Task: estimate the DFT-PBEsol result for a neutral scandium vacancy (13-fold site) in RhSc4Mg3 (P4/mmm) (32-atom supercell).
Answer: mean density of states in a window of roughly ±0.4 eV centred on EF 0.951 states/eV per atom, spin polarization around the Fermi energy 1.75 % and maximum spin magnetic moment on a single atom 0.080 Bohr magnetons

Task: estimate the vdW-DF3-opt1 result for an isolated sheet of PbCa2I6 (P-31m) (1 layer thick) (remark: doubtful: it includes the strain energy of another functional's geometry).
Answer: formation energy -1.60 eV per atom

Task: estimate the DFT-r2SCAN result for neutral antisite scandium on the potassium sublattice in RuScK2O6 (Fm-3m) (40-atom supercell).
Answer: average outward breathing displacement of the defect's nearest neighbours -0.083 Å and largest displacement of a host atom 0.221 Å

Q: What does DFT-HSE06 give for the (100) surface of CsVSe2 (C2/c) (10.5 Å film)?
A: The maximum spin magnetic moment on a single atom is 2.030 Bohr magnetons.